Computed values

tetragonal TiNi2Pt intermetallic (#123), (111) facet, nonmagnetic calculation by r2SCAN → work function 5.0 eV
monoclinic Cu6Sn5(31-4) by RPBE → work function 4.2 eV
orthorhombic iron cobalt silicide (Fe5Co6Si) (#71), (011) facet by r2SCAN → work function 4.3 eV
trigonal silver hafnium titanium sulfide (AgHf3Ti6S18) (#164), (0001) facet by r2SCAN → work function 5.1 eV